When Ag2BaGaGe [#129] is calculated with r²SCAN, the width of the hyperbolic frequency range is 0.00 eV and the average imaginary part of the interband relative permittivity (800–2500 nm) is 34.
We ran r²SCAN on NiRh3 [#123] and found that its width of the hyperbolic frequency range is 0.00 eV and its average imaginary part of the interband relative permittivity (800–2500 nm) is 93.